amorphous SiO2 with 4.1 OH per nm², C atom (in C3H9O3Si; bonded to 3 H and O; one of 3 alike) of the adsorbed product of the step O-H* + SiPh(OMe)3 → O-Si(OMe)3* + C6H6, coverage 0.69 per nm²
functional: r2SCAN on r2SCAN+rVV10 geometries
remark: one small patch, and a learned potential made the glass; the surface is metastable, as it has a lower form; the product may have lower forms
Bader effective charge of carbon in the ground state: 0.48 e
final-state partial charge on C from Bader analysis, including the charge of the core hole: -0.57 e
change in adsorbate Bader electron population from the ground state to the core-hole state (overestimates electron transfer): 0.06
range (max − min) of C 1s shifts over like atoms in the initial-state approximation: 0.27 eV